First-principles data

Crystal & Symmetry & System & Functional & Ordering energy by a learned potential, in cells that it relaxed and DFT didn't [meV per atom] \\
\hline
MnFe$_3$In$_4$O$_{12}$ & P$\bar{6}$m2 & pair: Fe Mn & a learned potential, in random cells that it relaxed and DFT didn't & -2 \\